| formula | system | method | remark | electron affinity (EA) [eV] |
|---|---|---|---|---|
| Sb2STe2 | 2D slab | HSE06@PBE | doubtful | 4.6 |